DFT results

formula & symmetry & theory & net magnetic moment μ [Bohr magnetons per atom] \\
\hline
Sr2Ag2I & P-6m2 & r²SCAN & 0.00 \\